{"compound": "wurtzite gallium nitride", "system": "substitutional Cu on the Ga site (Cu_Ga), charge -1, spin 1/2, about Cs symmetry, nucleus: Ga with 4 N at 1.92 to 1.97 Å, 3.14 Å from the atom with the most spin", "method": "r2SCAN on HSE06 geometries", "remark": "the isotropic part lacks core polarization; in a test radical the isotropic part was over 25% off the all-electron value", "A_iso(⁶⁹Ga) [MHz]": -30.6, "⁶⁹Ga anisotropic hyperfine parameter b (A∥ = a + 2b) [MHz]": 0.86}
{"compound": "Ni-doped Σ5 (210)[001] symmetric tilt grain boundary in fcc Rh", "system": "substituting for Rh, 6.19 solute atoms per nm²", "method": "PBEsol + Landauer transport", "remark": "the same calculation in r2SCAN missed its lab check on pure metals' clean boundaries; the solute changed the boundary's structure; what a magnetic solute adds depends strongly on the functional; the functionals differ on the solute's moment; may not be converged; its magnetic state is unsure", "solute-induced increase in specific grain boundary resistance [fΩ m²]": 0.088, "specific resistance [fΩ m²]": 0.406, "mean electron reflection probability [%]": 48.7, "Landauer G/A [×10¹⁵ S/m²]": 1.201}
{"compound": "second intermediate in the aqueous cleavage of the Si-O bond of Si(OH)2-O in the ring Si(OH)2O(Si(OH)2O)2 (a cluster model of strained SiO2) by acid hydrolysis with H3O⁺", "system": "3 further explicit waters, etchant at 1 mol/L, associative path; at this point: adduct", "method": "B3LYP-D4/C-PCM", "Si-O bond distance (bond to the leaving group) [Å]": 1.959}
{"compound": "N-transfer step from adsorbed NH₂N to the Mo(111) surface, NH₂N* → NH₂* + N*", "method": "harmonic transition-state theory on r2SCAN+rVV10//rev-vdW-DF2", "remark": "the same calculation in rev-vdW-DF2 missed its lab check on barriers; a lower minimum than the products' lies just after the saddle", "log10 of the reverse rate constant in s⁻¹ at 300 °C, per site at unit coverages": -9.4}
{"compound": "gas-phase dissociative electron attachment e⁻ + HfCl3(OEt) → HfCl2(OEt) + Cl⁻", "method": "B2GP-PLYP-D3(BJ)//ωB97X-D3(BJ)", "remark": "not checked against measurements", "Eth (thermochemical, 0 K) [eV]": 1.82}
{"compound": "Si-terminated bare CoSi₂(111) surface (outermost trilayer Si-Co-Si)", "system": "N atom (bonded to 2 H and N) of intact adsorbed N2H4, coverage 0.91 per nm²", "method": "PBEsol ΔSCF on r2SCAN+rVV10 geometries", "remark": "its lab check passed, but had no case like this", "N 1s XPS peak position on a Fermi-referenced binding-energy scale calibrated with one measured line [eV]": 399.81}
{"compound": "amorphous In-Ga-Zn-O (In:Ga:Zn = 5:1:6)", "system": "Zn atom (bonded to 4 O; 3.53 Å from the defect) at an O vacancy holding one H (charge -1; as H on metal; the missing O was bonded to 1 In, 1 Ga and 1 Zn; nearest metals Ga at 1.8 Å, Zn at 2.1 Å, In at 2.7 Å, In at 3.0 Å and Zn at 3.0 Å)", "method": "HSE06 on r2SCAN geometries", "remark": "such values missed their lab check; a learned potential made the glass; it may ionize in a larger cell; metals trap two of the electrons, and in HSE06 such forms are almost never as stable as charge +1; includes a lasting rearrangement of the glass", "⁶⁷Zn quadrupolar coupling constant C_Q [MHz]": 14.7}
{"compound": "bare (001) surface of the monoclinic polymorph of WO₃", "system": "ordered monolayer of the thiol C12H26S (R-SH → RS* + H*, R = dodecyl, H* on a surface anion), 1.84 molecules per nm², 1 per cell", "method": "BEEF-vdW on rev-vdW-DF2 geometries", "remark": "not checked against measurements; protons moved, so the layer isn't quite the equation's product", "energy of reaction per attached molecule starting from the unfunctionalised substrate and the gas (negative if downhill) [eV]": -1.26}
{"compound": "Be-Hf co-doped wurtzite AlN with 12.5% Be and 12.5% Hf on the cation sites", "system": "stress-free, one quasi-random Al36Be6Hf6N48 cell", "method": "PBEsol", "remark": "linear only in small fields", "static relative permittivity εr normal to c at constant strain": 9.83, "ε∥(0) for E ∥ c at fixed strain": 14.77}
{"compound": "S-substitutional Fe in freestanding ML 2H-MoS₂", "method": "HSE06", "remark": "such sites, shapes and spins missed their lab check", "μ_spin, net, at charge +1 [Bohr magnetons]": 3, "distance from Fe to the nearest Mo atom, charge state q = +1 [Å]": 2.63, "Bader charge of Fe for the defect in charge state +1 [e]": 0.53, "distance from Fe to the nearest Mo atom, charge state q = 0 [Å]": 2.60, "Bader charge of Fe for the defect in charge state 0 [e]": 0.54, "μ_spin, net, at charge -1 [Bohr magnetons]": 5}
{"compound": "clean W(110)", "system": "bis(cyclopentadienyl)dimethylhafnium adsorbed on a full inhibitor layer of acetylacetone (enol) (bound by Hacac → C5H7O2* + ½ H2; 2.7 per nm²), less one molecule per cell,, 1.48 nm² cell, gas at 10 Pa", "method": "transition-state theory on optB88-vdW//r2SCAN+rVV10", "remark": "not checked against measurements; with estimated vibrations", "base-10 logarithm of the equilibrium fractional coverage of the intact adsorbate at 250 °C, without reactions": -0.2}
{"compound": "cobalt monosilicide (CoSi)", "space_group": "P2₁3", "system": "randomly located cobalt vacancy defects (V_Co), 6.2 per 100 lattice sites, or 12% of the Co sites", "method": "PBEsol", "volumetric mass density [g/cm³]": 6.38, "volume change relative to the perfect crystal with the same number of lattice sites (uncertainty at least 0.5 percentage points) [%]": -1.7}